PBE gives monoclinic Sr2RuSnO6 (space group No. 12) (ε_[001] = +3%, uniaxial) a longest distance from Sn to its first shell of neighbours of 2.118 Å and a mean transverse strain of -0.936 %. PBE+D3(BJ) gives monoclinic SnGeF8 (space group No. 12) (ε_[010] = +2%, uniaxial) a longest distance from Sn to its first shell of neighbours of 2.084 Å and a mean transverse strain of -0.116 %.